With DFT-PBE, we obtain for W2Ag (space group Fmmm) (ε = +1.5% along [100], all other strain components zero) an average nearest-neighbor distance of 2.736 Å, a distance from tungsten to the closest atom in its first coordination shell of 2.733 Å and a longest W–neighbour distance in the first coordination sphere of 3.280 Å.
Calculations on WNbS4 (space group P-6m2) (+1% (0001) biaxial strain) with DFT (LDA) yield an electronic density of states near the Fermi level (within about 0.2 eV) of 0.434 states/eV per atom.
With PET-OMat-S (machine-learned potential), we obtain for InAlPSb (space group Pmm2) a ΔE_f of -0.21 eV/atom.
With DFT (LDA), we obtain for Sr2NbRuO6 (space group P4/mcc) a maximum spin magnetic moment on a single atom of 0.274 μB and an E − E(I4/m ordering) of 19.12 meV atom⁻¹.